bare Ru(0001) versus amorphous SiO2 with 4.1 OH per nm², initial uptake of triisobutylaluminium with no inhibitor, precursor at 10 Pa by transition-state theory on rev-vdW-DF2//r2SCAN+rVV10 (no better than guessing on published processes) (remark: this method missed its lab check on sticking probabilities; first steps on ideal surfaces, not a film's selectivity; one patch of a glass that a learned potential made; the slab has a lower form; this approach missed its lab check on selectivity; uptake on Ru(0001) may be too high) -> log10 of the uptake rate ratio of Ru(0001) to SiO2 at 150 °C 0.0, log10 of the uptake rate ratio of Ru(0001) to SiO2 at 250 °C 0.0, log10 of the uptake rate ratio of Ru(0001) to SiO2 at 350 °C 0.4